First-principles data

According to HSE06, BaNp2S4 (Cmcm) has a calculated energy band gap of 0.42 eV.

At the r²SCAN+rVV10 level, monoclinic Na2USnTe4 (P2/m) shows an electric field gradient Vzz at Sn of 2.25 ×10²¹ V/m² and a Sn quadrupolar asymmetry parameter ηQ of 0.33.

According to r2SCAN, monoclinic Ca2GdSbO6 (Pc) has a local magnetic moment on Gd of 6.86 μB.

At the r²SCAN shifted to the HSE06 gap level, jadarite (NaLiHSiB3O8) shows a refractive index n (λ → ∞) of 1.54, an ε∞ of 2.37, a refractive index n (λ = 589 nm) of 1.55, a birefringence in the long-wavelength limit of 0.053, a birefringence at 589 nm of 0.054 and a Vd of 89.